First-principles data

According to r2SCAN+SOC, WZrHf2N4 [P3m1, #156] has a formation energy from the elements of -1.36 eV/atom.